When a neutral O vacancy (next to 3 Mg and 1 Sn) in Mg2Sn2GeO8 (space group C2/m) (26-atom cell, from the pure elements) is calculated with PBEsol, the formation energy E_f is 3.86 eV.

When a neutral As-on-In antisite (site 3 of 4) in In4Al2P3As3 (space group Pmm2) (24-atom cell, from the pure elements) is calculated with r2SCAN, the formation energy E_f is 2.13 eV.

When a neutral Li vacancy in K2LiAlH6 (space group Fm-3m) (40-atom cell, from the pure elements) is calculated with rSCAN (remark: doubtful: it includes the strain energy of another functional's geometry), the formation energy E_f is 3.00 eV.

When the neutral gallium vacancy (site 1 of 4) in AlGa₂N₃ (space group Pm) (48-atom supercell, elemental reference states) is calculated with PET-OMat-S (machine-learned potential), the formation energy E_f is 7.26 eV.

When the neutral oxygen self-interstitial in SnHfZn₄O₈ (space group P2/m) (28-atom supercell, elemental reference states) is calculated with MACE-MPA-0 (machine-learned potential), the formation energy E_f is 1.30 eV.

When the neutral carbon vacancy (next to 3 Ti and 3 V) in V₃TaTi₄C₄ (space group R3m) (24-atom supercell, elemental reference states) is calculated with r2SCAN, the formation energy E_f is 2.66 eV.

We ran LDA on a neutral Se vacancy (next to 1 Ag and 1 Se) in CsAgSe4 (space group P212121) (24-atom cell, from the pure elements) (remark: doubtful: it includes the strain energy of another functional's geometry) and found that its formation energy E_f is 0.81 eV.

When the neutral strontium vacancy in GaCuSrN (space group P4/nmm) (32-atom supercell, elemental reference states) is calculated with r2SCAN, the formation energy E_f is 4.38 eV.

We ran PBEsol on neutral ruthenium on the strontium site in Ga₄IrRu₂Sr (space group R3̄m) (32-atom supercell, elemental reference states) and found that its formation energy E_f is 3.85 eV.

We ran GAM on a neutral Ag interstitial in Ag3TaSSe3 (space group R3m) (32-atom cell, from the pure elements) (remark: doubtful: it includes the strain energy of another functional's geometry) and found that its formation energy E_f is 1.76 eV.

When a neutral Sb-on-S antisite in Sb4Te2S (space group R-3m) (28-atom cell, from the pure elements) is calculated with MS0 (remark: doubtful: it includes the strain energy of another functional's geometry), the formation energy E_f is 0.63 eV.

When the neutral titanium vacancy (site 2 of 4) in VTi₉Si₆ (space group P312) (32-atom supercell, elemental reference states) is calculated with r2SCAN+rVV10, the formation energy E_f is 2.85 eV.

When the neutral tin vacancy (site 6 of 6) in Sn₆Ge₅Si (space group P3m1) (36-atom supercell, elemental reference states) is calculated with LAK (remark: doubtful: it includes the strain energy of another functional's geometry), the formation energy E_f is 0.24 eV.

We ran LDA on the neutral nitrogen vacancy (site 5 of 5) in Zr₃Hf₃CN₅ (space group P3m1) (36-atom supercell, elemental reference states) (remark: doubtful: it includes the strain energy of another functional's geometry) and found that its formation energy E_f is 4.25 eV.

We ran MACE-MPA-0 (machine-learned potential) on the neutral copper vacancy in Cu₆ScO₈ (space group Fm3̄m) (30-atom supercell, elemental reference states) and found that its formation energy E_f is 1.75 eV.

When a neutral Si vacancy (site 4 of 4) in NbSi4C5 (space group P3m1) (70-atom cell, from the pure elements) is calculated with LDA (remark: doubtful: it includes the strain energy of another functional's geometry), the formation energy E_f is 7.67 eV.

When the neutral gallium self-interstitial in GaCu₂AuTe₄ (space group I4̄2m) (32-atom supercell, elemental reference states) is calculated with HSE06 (remark: doubtful: it includes the strain energy of another functional's geometry), the formation energy E_f is -0.85 eV.

When the neutral platinum vacancy (site 1 of 3) in Ag₃Pt₅ (space group Cm) (32-atom simulation cell, Pt-rich chemical potentials) is calculated with PBEsol, the formation energy E_f is 1.39 eV.

When a neutral copper interstitial in PbBaO₃ (space group Imma) (30-atom supercell, elemental reference states) is calculated with BEEF-vdW (remark: doubtful: it includes the strain energy of another functional's geometry), the formation energy E_f is 2.29 eV.

We ran HSE06 on the neutral arsenic vacancy (next to 4 B) in InB₅P₃As₃ (space group Cm) (36-atom supercell, elemental reference states) (remark: doubtful: it includes the strain energy of another functional's geometry) and found that its formation energy E_f is 4.57 eV.

We ran HSE06 on the neutral selenium vacancy (3-fold site) in Cu₄BaSe₃ (space group Cmcm) (32-atom supercell, elemental reference states) (remark: doubtful: it includes the strain energy of another functional's geometry) and found that its formation energy E_f is 2.47 eV.

When the neutral bismuth self-interstitial in Mo₂BiCuO₈ (space group P1) (36-atom supercell, elemental reference states) is calculated with optPBE-vdW (remark: doubtful: it includes the strain energy of another functional's geometry), the formation energy E_f is 2.68 eV.

When the neutral germanium vacancy in CrCuGeS₄ (space group C2/m) (28-atom supercell, elemental reference states) is calculated with r2SCAN+rVV10, the formation energy E_f is 3.71 eV.

We ran HSE06 on a neutral S vacancy in BaFeS2O8 (space group P-3) (36-atom cell, from the pure elements) (remark: doubtful: it includes the strain energy of another functional's geometry) and found that its formation energy E_f is 11.06 eV.

We ran PET-MAD-S 1.6 (machine-learned potential) on neutral titanium on the tungsten site in WTi₂ (space group I4/mmm) (27-atom simulation cell, Ti-rich chemical potentials) and found that its formation energy E_f is 0.40 eV.

When the neutral palladium vacancy (next to 12 Pd) in Pd₇Fe (space group Fm3̄m) (32-atom simulation cell, Fe-rich chemical potentials) is calculated with r2SCAN, the formation energy E_f is 1.34 eV.

When a neutral N vacancy (next to 1 Al and 5 Sc) in YSc4AlN6 (space group Pm) (24-atom cell, from the pure elements) is calculated with HSE06 (remark: doubtful: it includes the strain energy of another functional's geometry), the formation energy E_f is 3.74 eV.

When the neutral platinum vacancy (11-fold site) in Pt₅LaSb (space group P1̄) (42-atom supercell, elemental reference states) is calculated with PBEsol, the formation energy E_f is 1.74 eV.

We ran PBEsol on the neutral bismuth vacancy in BiCa (space group P4/mmm) (32-atom simulation cell, Bi-rich chemical potentials) (remark: doubtful) and found that its formation energy E_f is 1.19 eV.

When the neutral molybdenum vacancy in PtRhMo₂ (space group P4/mmm) (32-atom supercell, elemental reference states) is calculated with HSE06 (remark: doubtful: it includes the strain energy of another functional's geometry), the formation energy E_f is 2.62 eV.

When the neutral aluminum vacancy (site 3 of 5) in Al₇CuNiPt₃ (space group Amm2) (24-atom supercell, elemental reference states) is calculated with optB88-vdW (remark: doubtful: it includes the strain energy of another functional's geometry), the formation energy E_f is 2.86 eV.

When a neutral Zr vacancy (next to 4 P) in Zr4GeP2 (space group P21/m) (28-atom cell, from the pure elements) is calculated with r2SCAN, the formation energy E_f is 3.18 eV.